Simulation summary

Crystal; Space group; System; Theory; Remark; Result
Ge7SiC8; P3m1; +1.6% biaxial strain in the (0001) plane; GFN1-xTB (tight binding); -; "average DOS within approximately ±0.4 eV of the Fermi level 0.210 states/eV per atom; energy relative to the unstrained structure 4.972 meV per atom; avg. in-plane stress (+ = tension) 3.467 GPa"
Th2Cu; I4/mcm; lattice parameters set to Th2Au values; GGA-PBEsol; without LO-TO splitting; highest-frequency Γ mode without LO–TO splitting 118 cm⁻¹